[HSE06+SOC] HgxMg1−xTe (x = 0.6875)/magnesium telluride heterojunction on a (001) Hg0.625Zn0.375Te substrate: CBO (MgTe relative to Hg0.6875Mg0.3125Te) = 1.62 eV, VBO (Hg0.6875Mg0.3125Te relative to MgTe) = 0.884 eV, calculated band gap of Hg0.6875Mg0.3125Te = 0.518 eV, calculated band gap of MgTe = 3.02 eV
[r2SCAN+rVV10 with HSE06 band edges] F-43m ScNiBi(110) on Pnnm RuSb2(110): VBO (ScNiBi relative to RuSb2) = 0.643 eV, CBO (ScNiBi relative to RuSb2) = 0.326 eV
[r2SCAN+rVV10] P42/mnm TaO2(101) on Fd-3m MgAl2O4(111), fit 2: shortest nearest-neighbour distance across the interface = 1.88 Å
[r²SCAN] Ta3TiC4 [Pm-3m]: density = 12.17 g/cm^3, energy above the convex hull of competing phases = 1 meV per atom, cohesive energy per atom = 8.19 eV per atom, density of states at the Fermi energy = 0.29 per eV per atom
[HSE06 with r2SCAN's spin-orbit shift] monolayer yttrium oxyiodide stacked on monolayer SiH: calculated band gap of SiH = 2.91 eV, calculated band gap of YOI = 4.44 eV
[r2SCAN+rVV10 with HSE06 band edges] Pnma SrV2O6(100) on P63/mmc GaS(0001): VBO (SrV2O6 relative to GaS) = -3.50 eV, CBO (SrV2O6 relative to GaS) = -1.57 eV
[r2SCAN+rVV10] indium phosphide (100) covered by calcium hydride (001): interface separation energy = 1.16 J/m², shortest nearest-neighbour distance across the interface = 1.95 Å, interface dipole potential step ΔV = -1.64 eV
[r2SCAN+rVV10 with HSE06 band edges] I-42m Cu2CdSiTe4(001) on F-43m InAs(100): VBO (Cu2CdSiTe4 relative to InAs) = -0.588 eV, CBO (Cu2CdSiTe4 relative to InAs) = 0.260 eV